Simulation summary

| formula | symmetry | theory | cell parameter a [Å] | c-axis lattice parameter [Å] | theoretical density [g/cm³] | mean distance to the closest neighbouring atom [Å] | measured |
|---|---|---|---|---|---|---|---|
| 2H-PbI2 | P-3m1 | rev-vdW-DF2 | 4.572 | 7.025 | 6.021 | 3.250 | a = 4.555, c = 6.977 Å (CdI2 type, 298 K), density 6.16 g/cm³ (2H) |